{"formula": "amorphous SiO2 film surface with an areal OH density of 4.1/nm²", "case": "reaction [C2H2N3]* + Ru(EtCp)2 → EtCp* + [C2H2N3]Ru(EtCp) (Ru(EtCp)2 = bis(ethylcyclopentadienyl)ruthenium) at a full inhibitor layer of 1,2,4-triazole (bound by triazole + OH* → C2H2N3* + H2O; 3.4 per nm²), 1.45 nm² cell, gas at 10 Pa", "xc": "transition-state theory on rev-vdW-DF2//r2SCAN+rVV10", "remark": "not checked against measurements; a higher saddle may lie on the way; from a constrained structure, not a true saddle; one patch of a glass that a learned potential made; the slab has a lower form; with estimated vibrations", "Arrhenius activation energy referenced to the adsorbed state at 250 °C [eV]": 3.11, "log10 of the rate constant from the adsorbed state in s⁻¹ at 250 °C": -18.8, "log10 of the probability of reaction per gas-surface collision at 250 °C": -31.3}